{"compound": "HgKRbSb", "space_group": "F-43m", "method": "r²SCAN", "crystallographic density D_x [g/cm3]": 5.449, "⟨d_NN⟩ [Å]": 3.536, "lattice parameter a [Å]": 8.167, "shortest Hg–X distance (X any atom) [Å]": 3.536}
{"compound": "AuSnSb", "space_group": "P4/nmm", "method": "r²SCAN", "crystallographic density D_x [g/cm3]": 9.340, "⟨d_NN⟩ [Å]": 2.925}
{"compound": "Ag2Cl6LiP", "space_group": "R3", "method": "r²SCAN", "crystallographic density D_x [g/cm3]": 2.369, "⟨d_NN⟩ [Å]": 2.204, "lattice parameter a [Å]": 7.050, "length of lattice vector c [Å]": 22.78, "average P-site bond length (6 nearest neighbors) [Å]": 2.777}
{"compound": "TlTe2", "space_group": "C2/m", "method": "GGA-PBEsol", "crystallographic density D_x [g/cm3]": 7.806, "⟨d_NN⟩ [Å]": 2.945, "length of lattice vector b [Å]": 4.429, "length of lattice vector c [Å]": 10.81, "lattice angle β of the conventional cell [deg]": 91.58, "average Tl-site bond length (6 nearest neighbors) [Å]": 3.159}
{"compound": "ReSn3S6Se2", "space_group": "Pm", "method": "rev-vdW-DF2", "crystallographic density D_x [g/cm3]": 5.395, "⟨d_NN⟩ [Å]": 2.517, "lattice parameter a [Å]": 6.520, "length of lattice vector b [Å]": 3.660, "length of lattice vector c [Å]": 11.51, "lattice angle β of the conventional cell [deg]": 90.52}
{"compound": "BaSrCrNbO6", "space_group": "F-43m", "system": "spins alternating (111) planes", "method": "r²SCAN", "crystallographic density D_x [g/cm3]": 6.099, "⟨d_NN⟩ [Å]": 2.157}
{"compound": "CaN2Zr", "space_group": "R-3m", "method": "r²SCAN", "crystallographic density D_x [g/cm3]": 4.961, "⟨d_NN⟩ [Å]": 2.318, "lattice parameter a [Å]": 3.314, "length of lattice vector c [Å]": 16.82, "average Ca-site bond length (6 nearest neighbors) [Å]": 2.495}
{"compound": "C18H12P4", "space_group": "P-1", "method": "r²SCAN+D3(BJ)", "crystallographic density D_x [g/cm3]": 1.375, "⟨d_NN⟩ [Å]": 1.202, "lattice parameter a [Å]": 5.186, "length of lattice vector b [Å]": 8.527, "length of lattice vector c [Å]": 10.04, "average distance from the P site to its first coordination shell [Å]": 1.690}